Within r²SCAN+U, monoclinic BiCoO₅P (space group P2₁/c, no. 14) is found to have a magnetization M of 0.00 Bohr magnetons per atom.
double perovskite PtCoLa₂O₆ was studied in HSE06, where its electronic part of the relative permittivity (ε_el) equals 5.41, its index of refraction (n) equals 2.33, its linear birefringence equals 0.024, its electronic zero-frequency reflectivity R(0) equals 0.159 and its clamped-ion polarisability equals 18.0 Å³ per formula unit.